Crystal; Space group; Theory; Splitting of the top two valence bands [eV]
KBiP2Se6; P21, no. 4; r2SCAN+rVV10; 0.04